DFT results

1. Cd3HgZn2Se6 (Cm): HSE06 highest Γ-point phonon frequency of the simulation cell 210.6 1/cm
2. PbSe (I4/mmm): rVV10 highest Γ-point phonon frequency of the simulation cell 127.7 1/cm
3. ZrV2O (Cmmm): PET-OMat-S (machine-learned potential) highest Γ-point phonon frequency of the simulation cell 492.5 1/cm
4. RbKNa2S2 (P4mm): r2SCAN highest Γ-point phonon frequency of the simulation cell 238.4 1/cm, energy relative to the composition-weighted average of KNaS and RbNaS in their P4/nmm forms 4.146 meV per atom
5. MgHg2ZnTe2S2 (Fmm2): HSE06 highest Γ-point phonon frequency of the simulation cell 300.4 1/cm, energy relative to the composition-weighted average of MgHg2ZnS4 and MgHg2ZnTe4 in their I-42m forms 45.14 meV per atom
6. KAgC2N2 (C2/m): GAM highest Γ-point phonon frequency of the simulation cell 2190 1/cm
7. Ta2NbWO6 (R3): PBEsol highest Γ-point phonon frequency of the simulation cell 606.9 1/cm
8. BaSrCa2O4 (P4/mmm): r²SCAN+D3(BJ)-ATM highest Γ-point phonon frequency of the simulation cell 389.7 1/cm